First-principles data

* Sc2Au2SnGe in P-4m2, neutral vacancy on the Sc sublattice (site 1 of 2), 24-atom cell, from the pure elements: PBEsol (remark: doubtful) defect formation energy 3.42 eV
* Ga4Al3Sb7 in R3m, neutral antisite Sb on the Ga sublattice (site 4 of 4), 42-atom cell, from the pure elements: PET-OMat-S (machine-learned potential) defect formation energy 1.57 eV
* GeSi7 in R3m, neutral interstitial Li atom, 32-atom cell, Si-rich: r2SCAN (remark: doubtful: it includes the strain energy of another functional's geometry) defect formation energy 0.40 eV
* Mg2CdZnS4 in R3m, neutral antisite Mg on the Zn sublattice, 32-atom cell, from the pure elements: LDA (remark: doubtful: it includes the strain energy of another functional's geometry) defect formation energy -1.47 eV
* TiIrO4 in P-421m, neutral vacancy on the Ti sublattice, 24-atom cell, from the pure elements: SevenNet-l3i5 (machine-learned potential) defect formation energy 9.54 eV
* CaCl2 in Fm-3m, neutral interstitial O atom, 24-atom cell, Cl-rich: MACE-MPA-0+D3(BJ) (machine-learned potential) defect formation energy 0.50 eV
* TaVC in P3m1, neutral antisite Ta on the vanadium sublattice, 27-atom cell, from the pure elements: MACE-MPA-0 (machine-learned potential) defect formation energy -0.08 eV
* Cd2AsI in R3m, neutral vacancy on the Cd sublattice (4-fold site), 28-atom cell, from the pure elements: MACE-MPA-0 (machine-learned potential) defect formation energy 0.63 eV
* RuCuAl4 in I422, neutral Cu vacancy, 24-atom cell, from the pure elements: MACE-MPA-0 (machine-learned potential) defect formation energy 0.93 eV
* ZrSi4GeN8 in I-4, neutral N vacancy (next to 2 Si), 28-atom cell, from the pure elements: PBEsol (remark: doubtful: it includes the strain energy of another functional's geometry) defect formation energy 3.17 eV
* InGa3Al2P6 in R3, neutral antisite Ga on the P sublattice (site 3 of 4), 24-atom cell, from the pure elements: r2SCAN+rVV10 (remark: doubtful: it includes the strain energy of another functional's geometry) defect formation energy 2.93 eV
* zinc-blende SnGe, neutral native Sn interstitial, 32-atom cell, Sn-rich: PBEsol defect formation energy 2.73 eV
* In2AlGaP3As in Amm2, neutral antisite P on the As sublattice, 32-atom cell, from the pure elements: PBEsol defect formation energy -0.21 eV
* GaB5As6 in Cm, neutral antisite Ga on the B sublattice (site 4 of 5), 36-atom cell, from the pure elements: PBEsol+D3 (remark: doubtful: it includes the strain energy of another functional's geometry) defect formation energy 0.13 eV
* In2AlPAs2 in Cm, neutral antisite Al on the P sublattice, 36-atom cell, from the pure elements: MACE-MPA-0 (machine-learned potential) defect formation energy 2.10 eV
* GeSi4 in R3m, neutral Si vacancy (site 2 of 8), 40-atom cell, Ge-rich: PBE (remark: doubtful: it includes the strain energy of another functional's geometry) defect formation energy 2.84 eV